non-crystalline HfO2 with 6.7 surface OH groups per square nanometer, reaction O-[C6H12BO2]* + Hf(NMe2)4 → O-Hf(NMe2)3* + [C6H12BO2]NMe2 (Hf(NMe2)4 = tetrakis(dimethylamido)hafnium) at a full inhibitor layer of pinacolborane (bound by HBpin + H* → BC6H12O2* + H2; 3.3 per nm²), surface cell area 1.19 nm², p = 10 Pa | transition-state theory on rev-vdW-DF2//r²SCAN+rVV10 (remark: not checked against measurements; from a constrained structure, not a true saddle; one patch of a glass that a learned potential made; the final products' energy is unknown; with estimated vibrations) | base-10 logarithm of the per-site net rate in s⁻¹ at 150 °C, assuming no competing reactions -85.7 | base-10 logarithm of the per-site net rate in s⁻¹ at 250 °C, assuming no competing reactions -70.8 | base-10 logarithm of the per-site net rate in s⁻¹ at 350 °C, assuming no competing reactions -60.6
bare W(110), reaction Hf(NMe2)4 → Hf(NMe2)3* + NMe2* (Hf(NMe2)4 = tetrakis(dimethylamido)hafnium) at a full inhibitor layer of pinacolborane (bound by HBpin → BC6H12O2* + ½ H2; 2.7 per nm²), 1.48 nm² cell, gas at 10 Pa | transition-state theory on r²SCAN+rVV10 (remark: not checked against measurements; from a constrained structure, not a true saddle; the final products' energy is unknown; the inhibitors move aside, over an unknown barrier; with estimated vibrations) | base-10 logarithm of the per-site net rate in s⁻¹ at 150 °C, assuming no competing reactions -53.9 | base-10 logarithm of the per-site net rate in s⁻¹ at 250 °C, assuming no competing reactions -45.0 | base-10 logarithm of the per-site net rate in s⁻¹ at 350 °C, assuming no competing reactions -38.8
non-crystalline SiO2 with 4.1 surface OH groups per square nanometer, reaction AlHMe2 → AlC2H6* + H* (AlHMe2 = hydridodimethylaluminium) at a full inhibitor layer of (dimethylamino)trimethylsilane (bound by SiMe3(NMe2) + H* → SiC3H9* + C2H7N; 2.8 per nm²), surface cell area 1.45 nm², p = 10 Pa | transition-state theory on HSE06-D3(BJ)//r²SCAN+rVV10 (remark: not checked against measurements; one patch of a glass that a learned potential made; the slab has a lower form; with estimated vibrations) | base-10 logarithm of the per-site net rate in s⁻¹ at 150 °C, assuming no competing reactions -3.2 | base-10 logarithm of the per-site net rate in s⁻¹ at 250 °C, assuming no competing reactions -3.0 | base-10 logarithm of the per-site net rate in s⁻¹ at 350 °C, assuming no competing reactions -2.9
pristine Cu(111), reaction SiH(NMe2)3 → Si(NMe2)3* + H* (SiH(NMe2)3 = tris(dimethylamino)silane) at a full inhibitor layer of butanethiol (bound by BuSH → C4H9S* + ½ H2; 6.1 per nm²), surface cell area 1.48 nm², p = 10 Pa | transition-state theory on rev-vdW-DF2//r²SCAN+rVV10 (remark: not checked against measurements; a structure isn't fully relaxed; a surface atom is drawn up, over an unknown barrier; from a constrained structure, not a true saddle; its electronic state is in doubt; the final products' energy is unknown; with estimated vibrations) | base-10 logarithm of the per-site net rate in s⁻¹ at 150 °C, assuming no competing reactions -42.7 | base-10 logarithm of the per-site net rate in s⁻¹ at 250 °C, assuming no competing reactions -35.0 | base-10 logarithm of the per-site net rate in s⁻¹ at 350 °C, assuming no competing reactions -29.7
pristine TiN(100), reaction Ru(cymene)(chd) → Ru(chd)* + cymene* (Ru(cymene)(chd) = (1,3-cyclohexadiene)(p-cymene)ruthenium) at a full inhibitor layer of aniline (bound by aniline → C6H6N* + ½ H2; 4.5 per nm²), less one molecule per cell,, surface cell area 1.78 nm², p = 10 Pa | transition-state theory on optB88-vdW//r²SCAN+rVV10 (remark: not checked against measurements; from a constrained structure, not a true saddle; its electronic state is in doubt; the final products' energy is unknown; the inhibitors move aside, over an unknown barrier; with estimated vibrations) | base-10 logarithm of the per-site net rate in s⁻¹ at 150 °C, assuming no competing reactions -53.9 | base-10 logarithm of the per-site net rate in s⁻¹ at 250 °C, assuming no competing reactions -44.1 | base-10 logarithm of the per-site net rate in s⁻¹ at 350 °C, assuming no competing reactions -37.4
pristine Ru(0001), reaction Ru(EtCp)2 → C14H17Ru* + H* (by C-H scission; Ru(EtCp)2 = bis(ethylcyclopentadienyl)ruthenium) at a full inhibitor layer of (dimethylamino)dimethyl(octyl)silane (bound by SiMe2(nOct)(NMe2) → SiC12H28N* + ½ H2; 1.9 per nm²), surface cell area 1.57 nm², p = 10 Pa | transition-state theory on optB88-vdW//r²SCAN+rVV10 (remark: not checked against measurements; assumes that the H is carried off; with estimated vibrations) | base-10 logarithm of the per-site net rate in s⁻¹ at 150 °C, assuming no competing reactions -1.3 | base-10 logarithm of the per-site net rate in s⁻¹ at 250 °C, assuming no competing reactions 0.3 | base-10 logarithm of the per-site net rate in s⁻¹ at 350 °C, assuming no competing reactions 0.0